Q: What does BEEF-vdW give for SnCdCu₂Se₃Te (space group Cm) (-0.5% biaxial strain parallel to (010)) (remark: without LO-TO splitting)?
A: The maximum zone-center phonon frequency (no LO-TO splitting) is 204 1/cm.

Task: estimate the RPA@r²SCAN result for AlAsSiSe (space group P3m1).
Answer: formation energy from the elements -0.51 eV atom⁻¹